DFT results

compound, space group, method, result, measured
L1₂-ordered AgPt3, -, DFT-PBE, theoretical density 18.04 g/cc; average nearest-neighbor distance 2.826 Å; a 3.996 Å; mean distance between the silver site and the 12 closest atoms 2.826 Å, a = 3.89 Å (L1_2)
ZnAl6SiN8, Pm, DFT-PBEsol, theoretical density 3.655 g/cc; average nearest-neighbor distance 1.848 Å; a 5.413 Å; lattice parameter b 3.090 Å; c-axis length 9.980 Å; conventional unit-cell parameter β 90.22 degrees, -